Simulation summary

According to r²SCAN+rVV10, CuHgCl4 (space group P21/c) has an E_form of -0.7 eV per atom.